DFT results

non-crystalline In–Ga–Zn oxide with [In]:[Ga]:[Zn] = 3:2:1, O atom (bonded to 3 In and 1 Ga; 2.99 Å from the defect) (the higher in coupling of 2 such) at an O vacancy (charge 0; the missing O was bonded to 3 In and 1 Ga; nearest metals In at 1.9 Å, In at 2.1 Å, In at 2.4 Å, Ga at 2.4 Å and Ga at 3.7 Å); HSE06 on r2SCAN geometries (remark: such values missed their lab check; a learned potential made the glass; it may ionize in a larger cell); quadrupole coupling C_Q of ¹⁷O 2.76 MHz
amorphous In-Ga-Zn oxide (In:Ga:Zn = 1:4:1), O atom (bonded to 2 In and 2 Ga at 1.89 to 2.47 Å), defect-free, quenched sample 4; r2SCAN with semicore states (remark: such values missed their lab check; a learned potential made the glass); quadrupole coupling C_Q of ¹⁷O 1.79 MHz
amorphous-phase Ga2O3, O atom (bonded to 3 Ga at 1.80 to 2.06 Å), quenched sample no. 7, free of defects; r2SCAN with semicore states (remark: such values missed their lab check; a learned potential made the glass); quadrupole coupling C_Q of ¹⁷O 5.33 MHz
amorphous indium zinc oxide with an atomic In:Zn ratio of 1:5, O atom (bonded to 4 Zn at 1.99 to 2.03 Å), quenched sample no. 3, free of defects; r2SCAN with semicore states (remark: such values missed their lab check; a learned potential made the glass); quadrupole coupling C_Q of ¹⁷O 2.38 MHz